Computed values

* monoclinic Sr2YNbO6 (P2_1/c, #14), mobile electrons: HSE06+SOC peak thermoelectric power factor per relaxation time at 300 K 23 ×10¹⁰ W/(m K² s), peak thermoelectric power factor per relaxation time at 600 K 52 ×10¹⁰ W/(m K² s), peak thermoelectric power factor per relaxation time at 900 K 74 ×10¹⁰ W/(m K² s)